1. clean Rh(111) surface, Si atom (bonded to 3 Rh of the surface) of the adsorbed product of the step SiH3* → SiH2* + H* (earlier: SiH4 dissociates at its bond to H), surface concentration Γ = 1.01 nm⁻²: r²SCAN+rVV10 (remark: two H had left the Si atom beforehand, which the equation doesn't show; the product may have lower forms) Si–Rh bond length to the surface 2.29 Å, height z (z = 0 at the top heavy atom of the adsorbate-free surface) 1.8 Å